Relaxed structures from a DFT study of In on Mo's site in free-standing monolayer 2H-MoS2

They can include metastable forms and reference structures, such as a clean host or a free molecule. Learned potentials proposed many of the starting structures, and made any amorphous part.

A slab (InMo35S72, charge -1), relaxed in rev-vdW-DF2:
108
Lattice="19.0201 0 0 -9.5101 16.4719 0 0 0 19" pbc="T T F"
S 3.172 1.831 7.947
S 6.349 1.833 7.931
S 9.512 1.831 7.933
S 12.676 1.832 7.933
S -0.003 2.029 7.889
S -1.601 4.649 7.923
S 1.602 4.641 7.924
S 4.761 4.582 7.931
S 7.928 4.577 7.933
S 11.095 4.576 7.934
S 14.261 4.579 7.933
S -3.173 7.34 7.929
S 3.173 7.339 7.927
S 6.341 7.321 7.932
S 9.511 7.32 7.934
S 12.68 7.32 7.933
S 0.001 7.351 7.927
S -4.741 10.056 7.929
S -1.58 10.07 7.928
S 1.579 10.07 7.928
S 4.741 10.055 7.928
S 7.924 10.06 7.932
S 11.097 10.059 7.932
S -6.29 12.765 7.925
S -3.146 12.798 7.928
S -0.001 12.806 7.928
S 3.144 12.796 7.928
S 6.289 12.764 7.925
S -7.76 15.461 7.89
S -4.691 15.54 7.925
S 4.682 15.534 7.923
S 7.749 15.458 7.89
S -1.569 15.55 7.928
S 1.567 15.55 7.93
S 15.861 1.824 7.956
S 9.51 12.815 7.951
In 0.001 0.002 9.499
Mo 9.509 -0.002 9.501
Mo 7.93 2.747 9.5
Mo 11.093 2.746 9.502
Mo 14.259 2.75 9.502
Mo 1.619 2.842 9.5
Mo 4.767 2.752 9.499
Mo -1.6 2.858 9.501
Mo -3.182 5.524 9.501
Mo 0 5.538 9.5
Mo 3.181 5.523 9.5
Mo 6.343 5.495 9.5
Mo 9.511 5.491 9.501
Mo 12.679 5.493 9.502
Mo -4.753 8.238 9.501
Mo 4.753 8.237 9.5
Mo 7.924 8.233 9.501
Mo 11.097 8.233 9.501
Mo -1.584 8.251 9.501
Mo 1.586 8.251 9.5
Mo -6.318 10.956 9.501
Mo -3.158 10.975 9.501
Mo 0 10.982 9.501
Mo 3.157 10.974 9.501
Mo 6.318 10.955 9.501
Mo 9.511 10.97 9.501
Mo -7.85 13.658 9.501
Mo -4.716 13.705 9.501
Mo -1.573 13.72 9.501
Mo 1.572 13.719 9.502
Mo 4.713 13.703 9.502
Mo 7.85 13.651 9.501
Mo -6.243 16.45 9.5
Mo 6.233 16.43 9.502
Mo -3.137 16.466 9.5
Mo 3.135 16.466 9.502
S 15.862 1.824 11.047
S 3.172 1.832 11.052
S 6.348 1.833 11.069
S 9.511 1.831 11.07
S 12.676 1.833 11.071
S -0.002 2.029 11.111
S -1.6 4.649 11.079
S 1.603 4.64 11.075
S 4.761 4.581 11.068
S 7.927 4.577 11.068
S 11.094 4.577 11.068
S 14.262 4.579 11.07
S -3.173 7.34 11.074
S 3.173 7.338 11.073
S 6.341 7.321 11.069
S 9.51 7.32 11.068
S 12.68 7.321 11.07
S 0.001 7.35 11.074
S -4.741 10.056 11.074
S -1.58 10.07 11.074
S 1.58 10.069 11.074
S 4.741 10.055 11.074
S 7.924 10.06 11.069
S 11.097 10.06 11.07
S -6.291 12.765 11.077
S -3.146 12.799 11.074
S -0.001 12.806 11.074
S 3.144 12.796 11.075
S 6.29 12.763 11.078
S 9.511 12.815 11.051
S -7.76 15.462 11.11
S -4.692 15.541 11.076
S 4.683 15.534 11.08
S 7.751 15.459 11.111
S -1.57 15.551 11.074
S 1.566 15.55 11.074

A slab (InMo80S162, charge -1), relaxed in r2SCAN+rVV10:
243
Lattice="28.5506 0 0 -14.2753 24.7256 0 0 0 19" pbc="T T F"
S 6.361 1.833 7.946
S 9.528 1.831 7.946
S 12.693 1.831 7.945
S 15.859 1.831 7.945
S 19.025 1.831 7.946
S 22.196 1.832 7.948
S -0.008 2.024 7.908
S 4.768 4.592 7.946
S 7.938 4.583 7.946
S 11.107 4.58 7.945
S 14.276 4.58 7.945
S 17.445 4.58 7.945
S 20.616 4.581 7.947
S 23.787 4.587 7.947
S -1.602 4.669 7.936
S 1.605 4.654 7.938
S 6.35 7.336 7.945
S 9.52 7.329 7.945
S 12.691 7.327 7.945
S 15.861 7.327 7.945
S 19.032 7.328 7.945
S 22.202 7.334 7.946
S -3.182 7.364 7.944
S 0.002 7.375 7.942
S 3.182 7.362 7.942
S -4.762 10.09 7.944
S -1.587 10.098 7.943
S 1.589 10.099 7.943
S 4.762 10.089 7.944
S 7.933 10.077 7.945
S 11.104 10.073 7.945
S 14.276 10.072 7.945
S 17.447 10.073 7.945
S 20.619 10.076 7.945
S -6.342 12.823 7.944
S -3.171 12.83 7.944
S 0 12.833 7.943
S 3.171 12.83 7.943
S 6.342 12.822 7.944
S 9.515 12.818 7.945
S 12.689 12.817 7.945
S 15.862 12.817 7.946
S 19.036 12.818 7.945
S -7.92 15.558 7.944
S -4.751 15.566 7.944
S -1.584 15.57 7.943
S 1.583 15.57 7.943
S 4.75 15.565 7.943
S 7.919 15.557 7.944
S 11.098 15.559 7.946
S 14.276 15.561 7.947
S 17.453 15.56 7.946
S -9.491 18.291 7.943
S -6.326 18.303 7.943
S -3.163 18.31 7.943
S -0.001 18.312 7.943
S 3.161 18.309 7.943
S 6.323 18.3 7.943
S 9.49 18.288 7.943
S 12.684 18.303 7.947
S 15.868 18.303 7.946
S -11.045 21.009 7.94
S -7.893 21.042 7.943
S 7.888 21.036 7.943
S 11.044 21.007 7.939
S -4.738 21.053 7.943
S -1.58 21.057 7.943
S 1.578 21.057 7.943
S 4.735 21.051 7.943
S -12.529 23.717 7.91
S 12.517 23.718 7.909
S -9.443 23.79 7.94
S -6.31 23.8 7.943
S -3.158 23.805 7.944
S -0.001 23.807 7.944
S 3.156 23.805 7.944
S 6.306 23.799 7.944
S 9.429 23.778 7.936
S 3.18 1.835 7.96
S 25.391 1.824 7.972
S 14.277 21.061 7.963
In 0.006 0 9.499
Mo 12.696 -0.002 9.501
Mo 15.854 -0.002 9.501
Mo 7.944 2.75 9.501
Mo 11.11 2.748 9.501
Mo 14.276 2.748 9.501
Mo 17.443 2.748 9.501
Mo 20.611 2.748 9.502
Mo 4.775 2.756 9.5
Mo 23.783 2.753 9.502
Mo -1.598 2.878 9.501
Mo 1.627 2.852 9.5
Mo -3.188 5.542 9.501
Mo 3.187 5.541 9.5
Mo 6.353 5.505 9.5
Mo 9.523 5.498 9.501
Mo 12.692 5.496 9.501
Mo 15.861 5.496 9.501
Mo 19.03 5.497 9.501
Mo 22.201 5.502 9.502
Mo 0.001 5.557 9.5
Mo 7.935 8.248 9.501
Mo 11.105 8.243 9.501
Mo 14.276 8.242 9.501
Mo 17.447 8.243 9.501
Mo 20.617 8.246 9.501
Mo -4.767 8.264 9.501
Mo -1.589 8.277 9.501
Mo 1.592 8.277 9.501
Mo 4.767 8.264 9.501
Mo -6.346 10.996 9.501
Mo -3.174 11.005 9.501
Mo 0 11.009 9.501
Mo 3.175 11.005 9.501
Mo 6.347 10.996 9.501
Mo 9.518 10.989 9.501
Mo 12.69 10.987 9.501
Mo 15.862 10.987 9.501
Mo 19.034 10.989 9.501
Mo -7.926 13.732 9.501
Mo -4.756 13.739 9.501
Mo -1.585 13.744 9.501
Mo 1.585 13.744 9.501
Mo 4.755 13.738 9.501
Mo 7.926 13.731 9.501
Mo 11.101 13.73 9.501
Mo 14.275 13.731 9.501
Mo 17.45 13.731 9.501
Mo -9.503 16.467 9.501
Mo -6.333 16.475 9.501
Mo -3.167 16.482 9.501
Mo -0.001 16.484 9.501
Mo 3.165 16.481 9.501
Mo 6.332 16.473 9.501
Mo 9.502 16.465 9.501
Mo 12.685 16.473 9.501
Mo 15.866 16.473 9.501
Mo -11.071 19.196 9.501
Mo -7.905 19.212 9.501
Mo -4.743 19.222 9.501
Mo -1.582 19.227 9.501
Mo 1.58 19.227 9.501
Mo 4.741 19.221 9.501
Mo 7.903 19.208 9.501
Mo 11.07 19.195 9.501
Mo 14.276 19.215 9.501
Mo -12.609 21.904 9.501
Mo 9.461 21.945 9.502
Mo 12.61 21.892 9.501
Mo -9.467 21.951 9.501
Mo -6.315 21.966 9.501
Mo -3.159 21.973 9.501
Mo -0.001 21.975 9.501
Mo 3.157 21.972 9.501
Mo 6.312 21.964 9.502
Mo -10.999 24.704 9.5
Mo -7.884 24.716 9.5
Mo -4.736 24.722 9.501
Mo 4.734 24.722 9.501
Mo 7.881 24.715 9.502
Mo 10.981 24.671 9.502
S 3.18 1.835 11.04
S 25.391 1.825 11.031
S 14.277 21.061 11.039
S 6.36 1.833 11.054
S 9.527 1.831 11.057
S 12.693 1.831 11.057
S 15.859 1.831 11.057
S 19.025 1.831 11.057
S 22.196 1.833 11.057
S -0.007 2.023 11.092
S 4.768 4.591 11.054
S 7.937 4.583 11.055
S 11.107 4.58 11.057
S 14.276 4.58 11.057
S 17.445 4.58 11.057
S 20.616 4.582 11.055
S 23.787 4.587 11.056
S -1.601 4.669 11.066
S 1.606 4.654 11.061
S 6.35 7.336 11.056
S 9.52 7.329 11.057
S 12.691 7.327 11.057
S 15.861 7.327 11.057
S 19.032 7.328 11.057
S 22.202 7.334 11.057
S -3.181 7.364 11.059
S 0.003 7.374 11.059
S 3.182 7.362 11.059
S -4.762 10.09 11.059
S -1.587 10.098 11.059
S 1.589 10.098 11.059
S 4.762 10.089 11.059
S 7.933 10.077 11.057
S 11.104 10.073 11.057
S 14.276 10.072 11.057
S 17.447 10.073 11.057
S 20.619 10.076 11.057
S -6.342 12.823 11.058
S -3.171 12.83 11.059
S 0 12.833 11.059
S 3.171 12.83 11.059
S 6.342 12.822 11.058
S 9.515 12.818 11.057
S 12.689 12.817 11.057
S 15.862 12.817 11.057
S 19.036 12.818 11.057
S -7.92 15.558 11.058
S -4.751 15.566 11.059
S -1.584 15.57 11.059
S 1.583 15.57 11.059
S 4.75 15.565 11.059
S 7.919 15.557 11.059
S 11.098 15.559 11.057
S 14.275 15.561 11.055
S 17.453 15.56 11.057
S -9.491 18.291 11.059
S -6.326 18.303 11.059
S -3.163 18.31 11.059
S -0.001 18.312 11.059
S 3.161 18.309 11.059
S 6.323 18.3 11.059
S 9.49 18.288 11.059
S 12.684 18.302 11.055
S 15.867 18.303 11.056
S -11.045 21.009 11.062
S -7.893 21.042 11.06
S 7.888 21.036 11.06
S 11.044 21.007 11.064
S -4.738 21.053 11.059
S -1.58 21.057 11.059
S 1.578 21.057 11.059
S 4.735 21.051 11.059
S -12.53 23.717 11.089
S 12.518 23.719 11.092
S -9.443 23.79 11.061
S -6.31 23.8 11.06
S -3.158 23.805 11.059
S -0.001 23.807 11.058
S 3.156 23.805 11.059
S 6.306 23.799 11.06
S 9.43 23.778 11.068
